Computed values

Crystal	Symmetry	Functional	Atomic volume [Å³/atom]
CdZnHgSSe<sub>2</sub>	P1	LDA	24.5